First-principles data

B₆N₅As [Amm2, orthorhombic] by SevenNet-0 (machine-learned potential) (remark: doubtful: it includes the strain energy of another functional's geometry) → formation enthalpy -0.62 eV/atom
wurtzite SiGe [P6₃mc, hexagonal] by r2SCAN+rVV10 → formation enthalpy 0.04 eV/atom
Be₃InPAs₂ [P6̄m2, hexagonal] by PET-OMat-S (machine-learned potential) → formation enthalpy -0.04 eV/atom
InGaAsSb [Pmn2₁, orthorhombic] by PBE+D3 (remark: doubtful: it includes the strain energy of another functional's geometry) → formation enthalpy -0.19 eV/atom
intermetallic Ag₂CuSn [Pmm2, orthorhombic] by PET-MAD-S 1.6 (machine-learned potential) → formation enthalpy 0.09 eV/atom
molybdenum manganese boride MoMnB₂ [I4₁md, tetragonal] by DFT (PBE) → formation enthalpy -0.47 eV/atom
PbZnS2 [P-6m2] by MACE-MPA-0 (machine-learned potential) → formation enthalpy -0.29 eV/atom
chromium ruthenium silicide CrRu₂Si [Fm3̄m, cubic] by DFT (PBE) (remark: not the ground state) → formation enthalpy -0.40 eV/atom
intermetallic IrAg [R3̄m, rhombohedral] by DFT (PBEsol) → formation enthalpy 0.36 eV/atom
tantalum niobium silicide Ta₂NbSi₆ [C222, orthorhombic] by DFT (PBE) → formation enthalpy -0.51 eV/atom
LiBO₂ [I4̄2d, tetragonal] by DFT (PBE) → formation enthalpy -2.40 eV/atom [measured: LiBO2 (P21/c): formation enthalpy -1032.2 kJ/mol, or -2.6745 eV/atom (298.15 K)]
In₅P₃As₂ [R3m, rhombohedral] by r2SCAN+D4 → formation enthalpy -0.37 eV/atom
intermetallic NiIn₃ [Pm3̄m, cubic] by DFT (PBEsol) → formation enthalpy 0.19 eV/atom
TaHf₃Si₃Ge [Pm, monoclinic] by rSCAN (remark: doubtful: it includes the strain energy of another functional's geometry) → formation enthalpy -0.69 eV/atom
strontium zirconium ruthenium oxide Sr₂ZrRuO₆ [P4/mmm, tetragonal], starting from the P4mm structure by MACE-MPA-0 (machine-learned potential) → formation enthalpy -2.62 eV/atom
KV4Ni3O12 [R-3] by PBE+U → formation enthalpy -1.98 eV/atom
Sn3Ge2 [R-3m] by rVV10 → formation enthalpy 0.20 eV/atom
intermetallic RhCo₂ [P3̄m1, trigonal] by DFT (r2SCAN) (remark: doubtful: it includes the strain energy of another functional's geometry) → formation enthalpy 0.04 eV/atom
intermetallic MnAu [Pm3̄m, cubic] by DFT (PBE) (remark: not the ground state) → formation enthalpy -0.03 eV/atom
cadmium scandium oxide Cd₃Sc₂O₆ [R3m, rhombohedral] by DFT (PBE) (remark: doubtful: it includes the strain energy of another functional's geometry) → formation enthalpy -2.07 eV/atom
Ga7AlN2Sb6 [R3m] by DFT (PBE) → formation enthalpy 0.09 eV/atom
Ga4AlPAs4 [R3m] by SevenNet-0+D3(BJ) (machine-learned potential) → formation enthalpy -0.35 eV/atom
Ge2SbGaS5 [P3m1] by DFT-LDA (remark: doubtful: it includes the strain energy of another functional's geometry) → formation enthalpy -0.42 eV/atom
scandium indium oxide ScInO₃ [Cm, monoclinic] by DFT-LDA → formation enthalpy -2.78 eV/atom
cobalt platinum ruthenium silicide Co₂PtRuSi₄ [Pm, monoclinic] by DFT (PBEsol) → formation enthalpy -0.67 eV/atom
In₈P₅Sb₃ [Pm, monoclinic] by PBE+D3(BJ) (remark: doubtful: it includes the strain energy of another functional's geometry) → formation enthalpy -0.08 eV/atom
Ti₂N₂O [Cmc2₁, orthorhombic] by DFT (PBEsol) → formation enthalpy -1.90 eV/atom
Li₄Mn₄PAs₃ [P4mm, tetragonal] by DFT (PBEsol) → formation enthalpy -0.51 eV/atom
MnZn4Se5 [R3m] by DFT (PBEsol) → formation enthalpy -0.57 eV/atom
Ti₂NbCN₂ [P3m1, trigonal] by DFT (PBEsol) → formation enthalpy -1.45 eV/atom
InAlSbAs [P3m1] by DFT (PBEsol) → formation enthalpy -0.15 eV/atom
yttrium scandium nitride YSc₂N₃ [C2/m, monoclinic], ordered C2/m structure with 44% unlike-atom pairs by DFT (PBE) → formation enthalpy -1.80 eV/atom